Simulation summary

| Formula | Case | Method | Remark | Result |
|---|---|---|---|---|
| MgF₂(100) with a CoSi(100) overlayer | - | r2SCAN+rVV10 with HSE06 band edges | this method failed a lab check: a barrier's change between two metals on one substrate | electron injection barrier 2.61 eV; hole injection barrier 7.02 eV |
| S substituting for As at the Al₀.₂₅Ga₀.₇₅As/GaAs(001) heterointerface | 1.56×10¹⁴ per cm² | DFT-r2SCAN | - | energy for As-site substitution in the GaAs interior with respect to the main interfacial site 0.09 eV; ΔE vs. main interface site (As site, GaAs atomic layer 8) 0.09 eV; relative energy for As-site substitution in the fourth GaAs atomic layer (main interface site = 0) 0.10 eV; energy at the As site in the second atomic layer of GaAs relative to the main interface site 0.09 eV; energy difference ΔE for As-site substitution in the first Al₀.₂₅Ga₀.₇₅As atomic layer, measured from the main interface site 0.00 eV; energy for As-site substitution in the Al₀.₂₅Ga₀.₇₅As interior with respect to the main interfacial site 0.00 eV |
| SiO₀.₄₄N₁.₀₄ gate dielectric on monolayer WSe₂ | - | DFT-r2SCAN | a learned potential made the glass; this method failed its lab check | gate dielectric density 2.609 g/cm^3; optical dielectric constant of the insulator 3.225 |
| Sr₀.₉Tb₀.₁O₁.₀₅ gate dielectric on GaN | - | r2SCAN with hybrid band edges | a learned potential made the glass; this method failed a lab check: barrier for electrons; 4f levels left out | conduction band offset (CBO, Sr₀.₉Tb₀.₁O₁.₀₅ minus GaN) 1.128 eV |
| P42/mnm RuO2(100) on P4/mmm NbRu(101) | - | r2SCAN+rVV10 | - | work of interfacial separation 4.76 J/m²; shortest interfacial contact distance 2.07 Å; Φ(RuO₂) − Φ(NbRu) 1.32 eV |
| HfPt3 on Si(001) | - | r2SCAN with HSE06 band edges | this method failed its lab check | electron injection barrier 0.60 eV; hole injection barrier 0.52 eV |
| Fe(110)/brookite-type TiO₂(110) stack | - | r2SCAN+rVV10 | this method failed a lab check: a work of adhesion's change between two substrates | work of separation (WoS) 1.65 J/m²; work of adhesion (lesser of the work of separation and twice the metal surface energy) 1.65 J/m²; equilibrium contact angle 115 deg |
| Y₀.₈B₀.₂O₁.₅ gate dielectric on 4H-SiC | - | r2SCAN with hybrid band edges | a learned potential made the glass; this method failed a lab check: barrier for electrons | conduction band offset (CBO, Y₀.₈B₀.₂O₁.₅ minus 4H-SiC) 0.459 eV |
| LaRh(010)/KNiF₃(100) | - | r2SCAN+rVV10 | - | shortest interfacial contact distance 2.71 Å; interface dipole potential -0.78 eV |
| Ni4B3 on In2AsP(110) | - | r2SCAN with HSE06 band edges | this method failed its lab check | electron injection barrier -0.12 eV; hole injection barrier 0.87 eV |
| BaNbO₃(111)/Pd₂Si(11-21) | - | r2SCAN+rVV10 | - | work of interfacial separation 3.38 J/m²; shortest interfacial contact distance 2.62 Å; Φ(BaNbO₃) − Φ(Pd₂Si) -0.94 eV |
| I41/amd CaCrO4(101) on Pa-3 PtAs2(110) | - | r2SCAN+rVV10 | - | work of interfacial separation 0.44 J/m²; shortest interfacial contact distance 1.89 Å; interface dipole potential 1.61 eV |